Q: What does LAK on r2SCAN geometries give for Ti-doped 3C-SiC (F-43m) with 3.12% of the Si sites substituted (1.5×10²¹ cm⁻³) (periodically repeated neutral dopants, lattice constants fixed at the undoped r2SCAN values, no SOC) (remark: not checked against measurements)?
A: The mean energy of the Ti d level in the conduction band (above the valence band edge) is 3.50 eV, the bottom of the Ti d level in the conduction band (above the valence band edge) is 2.83 eV, the top of the Ti d level in the conduction band (above the valence band edge) is 4.50 eV, the filling of the Ti d level in the conduction band is 0.0 % and the share on Ti of the Ti d level in the conduction band is 60 %.